First-principles data

We ran r²SCAN+U on FePbAg2F8 in P2/m and found that its net moment is 0.33 μB per atom.
We ran r²SCAN on In9Cu4Sc11 in Cmmm and found that its net moment is 0.00 μB per atom.
When Rb2Pu3Se6 in C2/m is calculated with r²SCAN+rVV10, the net moment is 1.27 μB per atom.
We ran r²SCAN on Pd5Rh in Cmmm and found that its net moment is 0.57 μB per atom.
We ran r²SCAN+U on V2CuRa2F12 in P1 and found that its net moment is 0.00 μB per atom.
We ran r²SCAN on CoZrSc2 in P4/mmm and found that its net moment is 0.00 μB per atom.
We ran r²SCAN+U on K2FeH3P2O8F2 in P21 and found that its net moment is 0.28 μB per atom.
We ran r²SCAN+U+rVV10 on V3Tl5Cl12 in P-62m and found that its net moment is 0.40 μB per atom.
We ran r²SCAN on Pt4Rh5Fe in P4/mmm and found that its net moment is 0.00 μB per atom.
When Mg2FeV3O11 in P-1 is calculated with r²SCAN+U, the net moment is 0.00 μB per atom.
We ran r²SCAN on CuLi5F8 in R-3m and found that its net moment is 0.00 μB per atom.
We ran r²SCAN on Co3TaTi2 in P4/mmm and found that its net moment is 0.62 μB per atom.
When Ba7Te5Se in Cmcm is calculated with r²SCAN+rVV10, the net moment is 0.08 μB per atom.
When Mn3Cr3Ti2O16 in P1 is calculated with r²SCAN+U, the net moment is 0.62 μB per atom.
When ZrCr6P4 in P-6m2 is calculated with r²SCAN, the net moment is 0.07 μB per atom.
When GdRb2P2S7 in C2 is calculated with r²SCAN+rVV10, the net moment is 0.58 μB per atom.
We ran r²SCAN on AgCrHfS4 in Imma and found that its net moment is 0.00 μB per atom.
When ZnNiHf2 in P4/mmm is calculated with r²SCAN, the net moment is 0.00 μB per atom.
When Co10NbB3 in Fm-3m is calculated with r²SCAN, the net moment is 0.78 μB per atom.
We ran r²SCAN on Cr3MnPd12 in P4/mmm and found that its net moment is 0.00 μB per atom.
When C3H3LiMnO6 in P213 is calculated with r²SCAN+U+rVV10, the net moment is 0.00 μB per atom.
We ran r²SCAN on TaYEu2O6 in P21/c and found that its net moment is 0.00 μB per atom.
When MgMn3Se4 in Pmn21 is calculated with r²SCAN+rVV10, the net moment is 0.00 μB per atom.
We ran r²SCAN on Sn4Ti7 in R-3m and found that its net moment is 0.00 μB per atom.